First-principles data

According to HSE06, Br substituting for Se (next to 1 Cu and 3 Mn) in NaCuMnSe2 in Cm (1 in 12) has a calculated width of the largest electronic gap close to EF of 0.869 eV, a calculated E_gap (HOMO-LUMO) of 0.869 eV, a net magnetic moment of the simulation cell (spin only) of 1 μ_B and a highest spin magnetic moment among all atomic sites of 4.425 μ_B.

According to PET-OMat-S (machine-learned potential), neutral ruthenium on the zinc site in ZnNi6Ru in P4/mmm (32-atom supercell, referenced to the pure elements) has a formation energy E_f of 1.28 eV.

At the PBEsol+D3 level, the (010) surface of LaAlO3 (LAO) in C2/c (9.8 Å thick film) shows an electron affinity χ of 2.34 eV.

According to HSE06, phosphorus on the ruthenium site in rutile ruthenium(IV) oxide (25% P doping) has an electronic DOS in a window of about ±0.4 eV centered on the Fermi energy of 0.162 states/eV per atom.

According to r2SCAN, Pb substituting for La in hexagonal La2O3 in P-3m1 (1 in 18) has an a-axis lattice constant of 3.930 Å, a unit cell dimension c of 6.140 Å, an average distance from the dopant site to its 7 nearest neighbors of 2.590 Å and a relative variation of the volume per atom of -0.051 %.

At the LDA level, Au4InSi in P-1 (remark: doubtful: it includes the strain energy of another functional's geometry) shows a formation enthalpy of -0.01 eV per atom.

At the r2SCAN level, the (10-11) surface of KNbO3 (potassium niobate) in R-3 (9.1 Å thick film) shows a surface formation energy of 0.48 J m-2.

According to HSE06, ScMn2Al5 in I4/mmm has a calculated energy gap of 0.00 eV.

According to PBEsol, AgPt in Pmmn has an a-axis lattice constant of 2.788 Å, a b-axis length of 4.691 Å, a unit cell dimension c of 4.823 Å, a D_calc of 15.95 g/cm3, an average nearest-neighbour interatomic distance of 2.745 Å and a separation of the closest pair of atoms of 2.741 Å.

According to r2SCAN, Ga substituting for In in Pt8In2P in Cmmm (1 in 6) has an a-axis lattice constant of 5.596 Å, a b-axis length of 5.603 Å, a unit cell dimension c of 11.06 Å, an average distance from the dopant site to its 12 nearest neighbors of 2.800 Å and a relative variation of the volume per atom of -0.894 %.

At the PBEsol level, the (010) surface of MoW2Ta3 in Cmmm (20.3 Å thick film) shows a surface formation energy of 3.06 J m-2.

According to HSEsol+SOC, Cd2Zn4Ba5 in Amm2 has an electronic DOS in a window of about ±0.4 eV centered on the Fermi energy of 0.723 states/eV per atom.